DFT results

* RhCl(CO)₂* → Rh(CO)₂* + Cl* on Rh(100): rev-vdW-DF2 (remark: it probably has a faster way to split) Rh-Cl distance in the transition state (breaking bond) 3.14 Å, magnitude of the transition state's imaginary frequency (rigid slab) 27 cm-1, net Bader charge on the adsorbate in the transition state -0.64 e, zero-point correction to the forward barrier -0.01 eV